DFT results

r2SCAN run on Ta2Cr3Ge in P63/mmc finished: mean imaginary part of the interband dielectric function from 800 to 2500 nm = 47
r2SCAN+rVV10 run on ScY₆Se₈ in Fm-3m, No. 225 finished: mean imaginary part of the interband dielectric function from 800 to 2500 nm = 5.1
r2SCAN run on Al₈MoSc₃ in R3m, No. 160 finished: mean imaginary part of the interband dielectric function from 800 to 2500 nm = 43
r2SCAN run on NiNbB₂ in Pnma, No. 62 finished: mean imaginary part of the interband dielectric function from 800 to 2500 nm = 43
r2SCAN run on CrVB in Cmcm, No. 63 finished: mean imaginary part of the interband dielectric function from 800 to 2500 nm = 34
r2SCAN run on RhNi₃Sc₂ in R-3m, No. 166 finished: mean imaginary part of the interband dielectric function from 800 to 2500 nm = 48
r2SCAN+rVV10 run on SnAgCs₂Cl₆ in I4/mmm, No. 139 finished: mean imaginary part of the interband dielectric function from 800 to 2500 nm = 0.00
r2SCAN run on AuPtSc₂ in Pmc2₁, No. 26 finished: mean imaginary part of the interband dielectric function from 800 to 2500 nm = 36
r2SCAN run on Au₆PtPd₂ in C2/m, No. 12 finished: mean imaginary part of the interband dielectric function from 800 to 2500 nm = 30
r2SCAN run on Bi₂Zr₂Hf₃ in C2/m, No. 12 finished: mean imaginary part of the interband dielectric function from 800 to 2500 nm = 32
r2SCAN run on Au₂Mg in Cmcm, No. 63 finished: mean imaginary part of the interband dielectric function from 800 to 2500 nm = 39
r2SCAN run on Chevrel-phase Mo₆SmS₈ finished: mean imaginary part of the interband dielectric function from 800 to 2500 nm = 3.1
r2SCAN run on Zr₅Si₂Bi in I4/mcm, No. 140 finished: mean imaginary part of the interband dielectric function from 800 to 2500 nm = 32
r2SCAN+rVV10 run on BiLa₄SeS₂ in P2/m, No. 10 finished: mean imaginary part of the interband dielectric function from 800 to 2500 nm = 20
r2SCAN run on Pd4P in I41/a finished: mean imaginary part of the interband dielectric function from 800 to 2500 nm = 46
r2SCAN+rVV10 run on Bi₂La₄SbTe in P2/m, No. 10 finished: mean imaginary part of the interband dielectric function from 800 to 2500 nm = 1.9
r2SCAN run on Co₂Zr₅ in C2/c, No. 15 finished: mean imaginary part of the interband dielectric function from 800 to 2500 nm = 46
r2SCAN run on Pd₃CaAs in Imma, No. 74 finished: mean imaginary part of the interband dielectric function from 800 to 2500 nm = 25
r2SCAN run on ordered Hf₀.₅Zr₀.₅Ir in Cmcm, No. 63 finished: mean imaginary part of the interband dielectric function from 800 to 2500 nm = 29
r2SCAN run on In₅RhNd in P4/mmm, No. 123 finished: mean imaginary part of the interband dielectric function from 800 to 2500 nm = 28
r2SCAN run on ThNi2B2C in I4/mmm finished: mean imaginary part of the interband dielectric function from 800 to 2500 nm = 12
r2SCAN run on Rh₂Mg₂Ge₃ in C2/m, No. 12 finished: mean imaginary part of the interband dielectric function from 800 to 2500 nm = 26
r2SCAN run on SnGaV₄ in P4/mmm, No. 123 finished: mean imaginary part of the interband dielectric function from 800 to 2500 nm = 15
r2SCAN run on Mn2RhIr in I4/mmm finished: mean imaginary part of the interband dielectric function from 800 to 2500 nm = 35
r2SCAN run on Ir₃ZrSi₂ in C2/m, No. 12 finished: mean imaginary part of the interband dielectric function from 800 to 2500 nm = 27
r2SCAN run on RuNiTa₂ in I4/mmm, No. 139 finished: mean imaginary part of the interband dielectric function from 800 to 2500 nm = 46
r2SCAN run on Ti2Rh2In3 in R-3m finished: mean imaginary part of the interband dielectric function from 800 to 2500 nm = 24
r2SCAN run on MgTi2Pt4Zn in R-3m finished: mean imaginary part of the interband dielectric function from 800 to 2500 nm = 32
r2SCAN run on La2Rh3Ga in R-3m finished: mean imaginary part of the interband dielectric function from 800 to 2500 nm = 33
r2SCAN run on NiCa₃Ba in Pm-3m, No. 221 finished: mean imaginary part of the interband dielectric function from 800 to 2500 nm = 24
r2SCAN run on ZnPd₄La₂P₃ in P-4m2, No. 115 finished: mean imaginary part of the interband dielectric function from 800 to 2500 nm = 27
r2SCAN run on NiNb₂B₂ in Cmmm, No. 65 finished: mean imaginary part of the interband dielectric function from 800 to 2500 nm = 34